First-principles data

formula, space group, system, method, remark, result
amorphous Ga-Zn oxide (Ga:Zn = 1:1), -, "Ga atom (bonded to 4 O; 3.85 Å from the defect) at interstitial H (charge -1; as a hydroxyl; nearest metals Zn at 2.2 Å, Ga at 2.5 Å, Zn at 2.5 Å, Zn at 2.7 Å and Ga at 3.0 Å)", r2SCAN, "not checked against measurements; a learned potential made the glass; metals trap two of the electrons; without the cell's charged background, about 0.2 eV higher per unit of positive charge; with the core hole its sign may differ", initial-state gallium 1s core-electron binding energy minus its mean value in the film without defects -0.12 eV; initial-state Ga 1s core-level shift (CLS) from the same atom's binding energy in the pristine structure -0.20 eV
Cu, "Fm3̄m, No. 225", "I adatom on the (111) surface, I adsorbed at a mid-terrace hcp site, coordinated to 3 terrace Cu atoms, on unreconstructed stepped (557) with 12.4 Å terraces and close-packed, square-microfacet A steps, one I every 7.6 Å along the step direction", r2SCAN+rVV10 on rescaled PBEsol geometries, not checked against measurements, energy relative to the most stable terrace site 0.03 eV
a-InGaZnO (In:Ga:Zn = 1:1:2), -, "O atom (neighbours Zn at 1.90 Å (which has 3 O), Ga at 1.90 Å (4 O), Zn at 2.02 Å (4 O); 3.12 Å from the defect) at an O vacancy with one H 3.7 Å away (charge -1; as H on metal; the missing O was bonded to 2 Ga and 1 Zn; the metals nearest to the vacant site are Zn at 1.4 Å, In at 1.9 Å, Zn at 2.3 Å, Ga at 3.0 Å and Zn at 3.3 Å)", LAK ΔSCF on r2SCAN geometries, "not checked against measurements; a learned potential made the glass; metals trap two of the electrons, and in HSE06 such forms are almost never as stable as charge +1; without the cell's charged background, about 0.2 eV higher per unit of positive charge", O 1s binding energy relative to the average for oxygen in the defect-free film 0.02 eV
a-InGaZnO (In:Ga:Zn = 2:1:2), -, "H atom (of a hydroxyl; nearest O at 1.011 and 1.61 Å; its O has Zn at 2.03 Å (which has 4 O), In at 2.15 Å (6 O), In at 2.29 Å (6 O)) at interstitial H (charge +1; as a hydroxyl; nearest metals In at 2.6 Å, Zn at 2.7 Å, In at 2.7 Å, Ga at 2.7 Å and In at 3.0 Å)", r2SCAN, "such values missed their lab check, which had only other elements; a learned potential made the glass", ²H NMR quadrupolar coupling parameter C_Q 0.172 MHz; asymmetry ηQ of the quadrupole coupling tensor 0.04
α-quartz SiO2, P3221, "Zr on Si's site next to Zr on Si's site, charge +1, spin 1/2, about C1 symmetry, nucleus: Zr with 4 O at 1.91 to 2.10 Å, part of the defect, 2.1 Å from the atom with the most spin", DD-PBE0 on HSE06 geometries, "the sign means little, as η is near 1", ⁹¹Zr quadrupole coupling constant CQ -25.5 MHz
Ti2CN, I41/amd, "interstitial Li, an ordered alloy", RPBE on r2SCAN geometries, not checked against measurements, heat of solution of Li from bulk lithium 3.97 eV
single Co adatom on monolayer MoSe₂, -, -, r2SCAN+rVV10, -, "shortest distance to an Se atom at the most stable adsorption site 2.21 Å; elevation above the unadsorbed surface's outermost atom at the energetically lowest site 0.99 Å; Bader charge at the lowest-energy site 0.39 e; absolute value of the Hirshfeld-projected spin moment on the adatom, most stable site 1.28 μB"
interstitial H near the interface of amorphous Al2O3 on monolayer WSe2, -, "4.8 Å into the amorphous Al2O3 from interface 1, bonded to 1 O at charge +1, bonded to 2 Al at charge -1", HSE06+D3(BJ), one site in one model; its depth differs with its charge, "total spin magnetic moment (q = -1) 0.00 μB; minimum bond length at the H atom (H–Al bond), charge state -1 1.677 Å; partial charge of the hydrogen atom from intrinsic atomic orbitals, charge state -1 -0.28 e"
vacuum-separated Hf₀.₅Zr₀.₅O₂ (001) slab containing 6 cation layers and constructed from the monoclinic structure (space group P21/c), -, "Hf planes alternating with Zr planes, H₂O coverage: 4 per 27 Å² cell on each face", HSE06 on r2SCAN+rVV10 geometries, not checked against measurements; some molecules are loosely bound and turn easily; sensitive to the arrangement of H; the k-mesh can miss a band edge, "electron affinity χ of the lower-E_vac face, referenced to the bulk conduction band minimum 2.01 eV"
C_O with added H near the a-HfO₂/a-InGa₃Zn₂O₈ interface, -, "d_int = 6.8 Å (in a-InGa₃Zn₂O₈, from interface #2)", HSE06, one site in one model; the defect moves or rebonds away from this site; an unsure charge correction; the passivant doesn't stay bonded at the defect; includes a wider rearrangement of the stack; not checked against measurements, "ΔE_pass relative to H₂ molecules, EF at mid-gap of a-InGa₃Zn₂O₈ (negative = exothermic) -1.42 eV"
restructured bare (001) surface of monoclinic ZrO₂ following exchange of 5.6 oxygen atoms per nm² for 2 Br apiece, -, surface unit cell of 1.07 nm², HSE06//r2SCAN+rVV10, "a rebuilt layer, which a real surface needn't reach", highest occupied state of the slab's upper half relative to the vacuum level -7.67 eV; LUMO level of the upper half of the slab relative to vacuum -4.12 eV
elementary step HCOOH* ⟶ COOH* + H* on a Rh(211) surface precovered with hexafluoroacetylacetonate at 1.7 nm⁻², -, "1.78 nm² cell, hfac: hexafluoroacetylacetonate", RPBE//rev-vdW-DF2, the layer has a lower arrangement that the search missed; the search may have missed a lower arrangement of the layer; any barrier to entering the layer is left out; the saddle is mainly another motion than the bond's breaking, apparent activation energy relative to the gas-phase reactant 0.31 eV
"GaN(10-10), with one OH on each top Ga and one H on each top N, after adsorbing 6.1 HCl per nm²", -, 0.99 nm² cell, HSE06//r2SCAN+rVV10, "a rebuilt layer, which a real surface needn't reach", ΔE_vac vs. the unmodified surface (referenced to the potential deep in the slab) 1.17 eV
Mn substituting for Co at the Si-terminated CoSi₂(111)/bilayer graphene coincidence interface, -, "solute density one per 1.10 nm², 3:7 coincidence cell, 10.9° rotation, graphene strained by 0.1% and 0.1%", RPBE+D4, "the same calculation in r2SCAN missed its lab check; an idealized interface, with no sites tried inside the graphene", "Rice-Wang change in work of separation per solute atom, solute on the CoSi₂ fracture surface (negative if embrittling) 0.05 eV"
reactant complex of the gas-phase abstraction Ta(N(CH₃)₂)5 + OH → Ta(CH₃NCH₂)(N(CH₃)₂)4 + H₂O, -, in the doublet electronic state, PW6B95-D3(BJ)//ωB97X-D3(BJ), not checked against measurements, ΔH(298 K) relative to separated reactants -223.5 kJ/mol
diamond (C), -, "substitutional fluorine dopant, q = +2, 1 unpaired spin", HSE06 (partly with r2SCAN force constants) + T-matrix, "not checked against measurements; leaves out scattering by the defect's spin or reorientation; from a small supercell, whose images affect the defect strongly", "f_res,min from the phonon scattering phase shifts, sharp or broad resonance 8.0 THz"
monolayer WSe2, -, "etch step ClF3(g) → ClF2 (near the surface, with no covalent bond to it) + F (on 1 Se), where the ClF2 is held as an anion (ClF3 breaking its Cl-F bond), 1.51 nm² supercell", r2SCAN+rVV10, charges from the smooth valence density, Bader charge on the reacting Se in the TS -0.51 e; Bader charge on the reacting Cl in the TS 0.97 e; Bader charge on the reacting F in the TS -0.41 e
amorphous In-Ga-Zn oxide (In:Ga:Zn = 1:3:6), -, "Zn atom (with a share of the trapped electrons; neighbours O at 1.96, 2.07 and 2.26 Å; nearest metal Zn at 2.45 Å; 1.64 Å from the defect) at an O vacancy (charge 0; the missing O was bonded to 4 Zn; nearest metals Zn at 1.6 Å, Zn at 1.8 Å, Zn at 1.8 Å, Zn at 2.9 Å and Zn at 3.1 Å)", r2SCAN ΔSCF, not checked against measurements; a learned potential made the glass, Zn 2p binding energy relative to the average for zinc in the defect-free film 0.44 eV
"3.0×10²¹ cm⁻³ Mg-doped SiC (polytype 4H, P63mc, C-site dopant fraction 6.25%)", -, "periodic array of neutral dopants, site beside 4 Si (quasi-cubic), at the undoped r2SCAN lattice, site symmetry 1, no spin-orbit coupling", LAK on r2SCAN geometries, "not checked against measurements; the structure may be peculiar to so small a cell; another form is close in energy, and other methods may prefer it", change in energy with doping of the lowest level arising from valence band edge splitting -0.219 eV; spectral weight of the lowest sublevel of the split valence band edge 39 %; change in energy with doping of the next-to-lowest level arising from valence band edge splitting -0.166 eV; spectral weight of the second-lowest sublevel of the split valence band edge 32 %
β-phase Ga₂O₃ (010) facet with a hydroxyl layer of 5.8 terminally bound and 5.8 bridge-bonded OH per nm², -, "surface O atom (bonded to Mo of the adsorbate; accepting an H bond from O; 1.6 Å above the adsorbate-free surface's top heavy atom) beside reacted MoF6 (split into F5MoO (with O from the slab, on Ga) and F (on Ga)), adsorbate coverage of 0.73 per nm²", HSE06 ΔSCF on r2SCAN+rVV10 geometries, "its lab check passed, but had no case like this; other products may be lower", BE(O 1s) relative to E_vac of the surface prior to adsorption (single-line experimental calibration) 536.83 eV; oxygen 1s core-electron binding energy shift (ΔCEBE) from the same level in the substrate 1.07 eV
Al atom adsorbed on the surface of a freestanding 1T-SnS₂ monolayer, -, -, dielectric-dependent range-separated hybrid r2SCAN, "depends on the cell's size; the adatom has sunk in, nearly as a split interstitial; the same atoms are lower as another defect; such values missed their lab check", (-/0) level relative to the valence band maximum 3.00 eV; (-/0) level's depth below the conduction band minimum 0.58 eV; ε(0/-1) vs. vacuum -5.02 eV
"Si₃N₄ (amorphous, 4.3 NH₂ + 4.3 NH per nm²)", -, "O atom (in C11H20O2; bonded to C, and to Si of the surface; accepting an H bond from O) of reacted 2,2,6,6-tetramethyl-3,5-heptanedione (enol) (inserted into a surface Si-N bond), adsorbate coverage of 0.43 per nm²", r2SCAN ΔSCF on r2SCAN+rVV10 geometries, "its lab check passed, but had no case like this; one small patch, and a learned potential made the glass; the surface is metastable, as it has a lower form; other products may be lower", BE(O 1s) relative to E_vac of the surface prior to adsorption (single-line experimental calibration) 535.64 eV
Zn2SnO4, P4122, "W on Sn's site, with the pure elements as reservoirs", r2SCAN with HSE06 band edges, not checked against measurements, formation energy with the Fermi level at midgap -2.53 eV; preferred defect charge q with the electron chemical potential at mid-gap 2 e
amorphous In-Ga-Zn oxide (In:Ga:Zn = 5:1:3), -, "O atom (bonded to 3 In and 1 Zn; 2.57 Å from the defect) at an O vacancy with one H 3.7 Å away (charge +1; as H on metal; the missing O was bonded to 3 In and 1 Zn; the metals nearest to the vacant site are Zn at 1.6 Å, In at 2.1 Å, In at 2.6 Å, Zn at 3.0 Å and In at 3.0 Å)", r2SCAN, such values missed their lab check; a learned potential made the glass, nuclear quadrupole coupling constant C_Q of ¹⁷O 2.38 MHz; asymmetry ηQ of the quadrupole coupling tensor 0.12